Calculations on CsIF6 [R-3] (biaxial ε∥ = -2%, (10-10) plane) with DFT (LDA) yield an energy relative to the unstrained cell of 2.381 meV/atom and a mean in-plane stress, positive in tension of -1.212 GPa.
With DFT-HSE06, we obtain for V2S3 [R-3c] (under an applied pressure of 6 GPa) a volume of 14 Å³ per atom.